DFT results

At the r2SCAN level, the tantalum molybdenum arsenide TaMoAs4 in P2/m, #10 shows a formation energy of -0.4 eV per atom.
At the r²SCAN+SOC level, a neutral H_i center in gold tin antimonide AuSn2Sb in R-3m, #166 (28-atom supercell, referenced to the pure elements) (remark: doubtful: it includes the strain energy of another functional's geometry) shows an E_f of 0.8 eV.
According to HSE06, the (100) surface of CuSn2GaO4 in C2/m (16.9 Å film) has an ionization potential (IP) of 5.0 eV.
At the r²SCAN+SOC level, ordered TiTa0.5Nb0.5C2(110) in P4mm, #99 (t_film = 4.4 Å) (remark: doubtful: it includes the strain energy of another functional's geometry) shows a specific surface energy of 1.9 J/m².
According to HSE06+D3(BJ), a sheet of AcFBrI in R3m (1 layer) has a calculated direct gap Eg,dir of 4.678 eV and a harmonic mean of the directional hole effective masses of 0.686 m0.
At the mBEEF level, a neutral Na_Sn center (site 1 of 2) in ordered Na0.5Li0.5SnBr3 in R3, #146 (30 atoms per supercell) (remark: doubtful: the moment doesn't fit the electron count, so bands are partly filled on this k-mesh) shows a net spin magnetisation per cell of 0.778 Bohr magnetons and a largest atomic spin magnetic moment of 0.224 Bohr magnetons.
According to r2SCAN, a Cd_Au center in intermetallic Ca4AuAg2In in R-3m, #166 (1 out of 4) has a unit-cell parameter a of 5.256 Å, a c-axis length of 25.73 Å, an average nearest-neighbor distance at the 8-coordinate dopant site of 3.250 Å and a relative variation of the volume per atom of 1.248 %.
According to PBEsol, Fe4CoPt2Ni in P4mm has a magnetization M of 1.7 Bohr magnetons per atom.
According to SOGGA, intermetallic Co3Sn2 in R-3m, #166 has a N(E) within ~0.4 eV of EF of 1.371 states/eV per atom, a DOS spin polarization near EF of -47.97 % and a largest atomic spin magnetic moment of 0.804 Bohr magnetons.
According to mTASK, a Te_As center in As1 B4 P1 Sb2 in Pmm2, #25 (1 out of 8) has a calculated largest spacing between adjacent energy levels near the Fermi level of 0.367 eV and a calculated occupied-unoccupied gap of 0.000 eV.
According to rVV10, Sn substituting for Hg in cinnabar-type HgSe in P3221 (1 in 12) has a substitutional energy of -0.3 eV.
At the PBEsol level, a P_Te center (next to 2 Bi, 3 K and 1 Sc) in potassium scandium bismuth telluride K2ScBiTe4 in P2/m, #10 (1 out of 16) shows a calculated largest spacing between adjacent energy levels near the Fermi level of 1.288 eV and a calculated occupied-unoccupied gap of 0.000 eV.
At the OFR2 level, intermetallic AgSnBi in I4mm, #107 shows a N(E) within ~0.2 eV of EF of 0.428 states/eV per atom and a mean Fermi speed of 8.594 10⁵ m/s.
At the r2SCAN level, the (110) surface of Zr2TiAu in P4/mmm (8.8 Å film) shows a vacuum work function of 3.9 eV.
At the HISS level, a freestanding sheet of ordered SnS1.2Se0.8 in C2/m, #12 (1L) shows a conduction band minimum below the vacuum level of 5.0 eV.
According to SevenNet-l3i5 (machine-learned potential), intermetallic Zr6Zn5In(001) in Immm, #71 (t_film = 19.6 Å) has a specific surface energy of 1.2 J/m².
At the PET-OMat-S (machine-learned potential) level, FeCo4Ni4 in I4/mmm shows a lowest zone-center optical phonon frequency (negative if imaginary) of 164.0 1/cm.
According to TM, Nb2AgAuIn2 in Amm2 (remark: doubtful: it includes the strain energy of another functional's geometry) has an E_mix (ref. NbAuIn and NbAgIn, both P63/mmc) of 0.823 meV/atom.
According to r2SCAN, a neutral Zr_Hf center (site 3 of 3) in intermetallic Hf5ZrRu6 in Cmmm, #65 (36-atom supercell, referenced to the pure elements) has an E_f of 0.3 eV.
According to r2SCAN, intermetallic YAg2GaAl in P4/nmm, #129 has an average volume per atom of 20 Å³/atom.
According to rev-vdW-DF2, an As_Si center (site 3 of 3) in lanthanum platinum indium silicide La2Pt3InSi4 in C222, #21 (1 out of 12) has a N(E) within ~0.4 eV of EF of 0.293 states/eV per atom.
At the HSE06 level, an As_S center (next to 1 Ag, 2 Y and 1 Zr) in yttrium silver zirconium sulfide YAgZrS4 in Imma, #74 (1 out of 16) shows a calculated occupied-unoccupied gap of 0.000 eV.
At the r2SCAN level, HfZrBi in Pnma shows a N(E) within ~0.4 eV of EF of 0.701 states/eV per atom.
At the r2SCAN level, Cd substituting for Zn in Sc4Co3Zn in P4/mmm (1 in 4) (remark: doubtful) shows a net spin magnetisation per cell of 3.535 Bohr magnetons.
At the r2SCAN level, a Nb_Ru center in CsCl-type TiRu (1 out of 16) shows a unit-cell parameter a of 3.076 Å, an average nearest-neighbor distance at the 8-coordinate dopant site of 2.679 Å and a relative variation of the volume per atom of 0.888 %.
At the HSE06 level, a (010) slab of silver zinc indium selenide AgZnInSe3 in Cm, #8 (t_film = 6.2 Å) shows an ionization potential (IP) of 6.1 eV.
At the PBEsol level, NiAu4Cu5 in P4/mmm shows a formation energy of 0.0 eV per atom.
According to r2SCAN, the zirconium rhenium telluride Zr13Re2Te12 in P1, #1 (close dopant pair) has a N(E) within ~0.4 eV of EF of 0.570 states/eV per atom and a defect–defect interaction energy (negative if attractive) of 1.015 eV.
According to PBEsol, Ni substituting for Cu in HfPt6Cu in P4/mmm (1 in 4) has a substitutional energy of 0.3 eV.
At the r2SCAN level, a neutral V_Ta center (next to 8 Mo) in intermetallic TaMo in P4mm, #99 (24-atom supercell, Ta-rich conditions) shows an E_f of 4.9 eV.
At the TASK level, a Li_Zr center (8-fold site) in Ge1 O8 Zr3 in I-42m, #121 (1 out of 6) shows a calculated largest spacing between adjacent energy levels near the Fermi level of 4.466 eV and a calculated occupied-unoccupied gap of 0.000 eV.
At the PBEsol level, the (100) surface of LiZnPO4 in I-4 (9.5 Å film) shows a calculated direct gap Eg,dir of 4.024 eV.